Computed values

With PBEsol at r2SCAN's lattice, we obtain for C at an interstitial site in diamond cubic Si (charge -1, Cs symmetry) an average distance between the defect C and its 3 neighbouring Si atoms in a supercell of 64 lattice sites sampled at a single k-point of 1.794 Å.